Calculations on TiTa2CrN4 (R3m, no. 160) with r2SCAN (remark: doubtful: it includes the strain energy of another functional's geometry) yield a formation energy per atom of -1.2 eV/atom.
Calculations on MgCoO2 (P4/mmm, no. 123) with RPA@r2SCAN (remark: not the ground state) yield a formation energy per atom of -2.0 eV/atom.
Calculations on Cu2HfTe3 (P21/m) with rVV10 yield a formation energy per atom of -0.4 eV/atom.
With PBEsol, we obtain for Ni3HgAl2 (P4/mmm, no. 123) a formation energy per atom of -0.4 eV/atom.
With r2SCAN, we obtain for BaSrScBiO6 (R3) a formation energy per atom of -2.7 eV/atom.
Calculations on Pd4Ni3Sn2 (C2/m, no. 12) with PET-OMat-S (machine-learned potential) yield a formation energy per atom of -0.3 eV/atom.
Calculations on ordered LaFeSi0.5Ge1.5 (Cm, no. 8) with r2SCAN yield a formation energy per atom of -0.5 eV/atom.
Calculations on PdAgZnGa (F-43m) with RPA@r2SCAN yield a formation energy per atom of -0.3 eV/atom.
Calculations on Li3AuF6 (R3, no. 146) with SevenNet-0 (machine-learned potential) yield a formation energy per atom of -2.1 eV/atom.
With mBEEF, we obtain for WSnS2Se2 (P-3m1, no. 164) (remark: doubtful: it includes the strain energy of another functional's geometry) a formation energy per atom of -0.2 eV/atom.
With SevenNet-0 (machine-learned potential), we obtain for RuMo4Ni (P3m1, no. 156) a formation energy per atom of 0.0 eV/atom.
Calculations on Pb3SnSe4 (R-3m, no. 166) with mBEEF (remark: doubtful: it includes the strain energy of another functional's geometry) yield a formation energy per atom of -0.5 eV/atom.
Calculations on HfZrNi4 (P-3m1) with r2SCAN yield a formation energy per atom of -0.4 eV/atom.
Experiment gives Ba2SrUO6 (perovskite type) a formation enthalpy of -3257.3 kJ/mol (298.15 K, solution calorimetry). Calculations on Ba2SrUO6 (R-3, no. 148) with r2SCAN yield a formation energy per atom of -3.3 eV/atom.
Calculations on MgCr3VTe8 (R3m) with r2SCAN yield a formation energy per atom of -0.5 eV/atom.
With PBEsol, we obtain for Cu2Sb-type MnAlGe (P4/nmm, no. 129) a formation energy per atom of -0.2 eV/atom.
Calculations on Zr4Cd (C2/m) with SOGGA yield a formation energy per atom of 0.0 eV/atom.
Calculations on KAuTeSe2 (C2/c, no. 15) with OFR2 yield a formation energy per atom of -0.5 eV/atom.
Calculations on Mn2Cd5Ga (Pbam) with PBEsol yield a formation energy per atom of 0.2 eV/atom.
With HSE06, we obtain for Mg4Zr4Pd7Pt (Cm, no. 8) a formation energy per atom of -0.8 eV/atom.
With PBEsol, we obtain for Lu6Te2S (C2/m, no. 12) a formation energy per atom of -0.8 eV/atom.
With r2SCAN+rVV10, we obtain for CoGeO3 (R32, no. 155) a formation energy per atom of -1.6 eV/atom.
Calculations on MgPd4Zn2Ga (Cmmm, no. 65) with PBEsol (remark: doubtful: it relaxed to a cell whose proportions differ from the given one's by over 8%) yield a formation energy per atom of -0.6 eV/atom.
In the lab, SrCl2 (Fm-3m) shows a formation enthalpy of -828.4 kJ/mol (298 K). Calculations on SrCl2 (P63/mmc) with rev-vdW-DF2 yield a formation energy per atom of -2.6 eV/atom.
As measured, Ca4Ti3O10 (Pbca) has a formation enthalpy of -5664.7 kJ/mol (298 K). With PBEsol, we obtain for Ca4Ti3O10 (I4/mmm) a formation energy per atom of -3.2 eV/atom.
With PET-OMat-S (machine-learned potential), we obtain for TaW3S4Se4 (Imm2, no. 44) (remark: doubtful: it includes the strain energy of another functional's geometry) a formation energy per atom of -0.7 eV/atom.
With r2SCAN, we obtain for Na2HgMnCl6 (R3, no. 146) (FM spin arrangement) a formation energy per atom of -1.5 eV/atom.
With PBEsol, we obtain for YCuS2 (R-3m, no. 166) a formation energy per atom of -1.3 eV/atom.
Calculations on CoPt3 (P4/mmm, no. 123) with OFR2 yield a formation energy per atom of -0.1 eV/atom.
With LDA, we obtain for Mn5Ta (P-62m) (remark: doubtful: it includes the strain energy of another functional's geometry) a formation energy per atom of 0.8 eV/atom.
With PBEsol, we obtain for ordered Cs0.5K1.5S (I-42d, no. 122) a formation energy per atom of -1.1 eV/atom.
With PBEsol, we obtain for MnSeO5 (C2/c, no. 15) a formation energy per atom of -1.0 eV/atom.